DFT results

We ran GGA-PBEsol on TaScO4 (Pc, No. 7) and found that its mean separation ⟨d⟩ between scandium and its 7 closest neighbors is 2.144 Å.